When an Ag₂SbF₈(0 1 0) slab (C2/m) (t_film = 7.7 Å) is calculated with r²SCAN, the specific surface energy is 0.17 J m⁻².
We ran r²SCAN on the (11-20) surface of PtPdNi2 (R-3m) (5.3 Å film) and found that its specific surface energy is 2.04 J m⁻².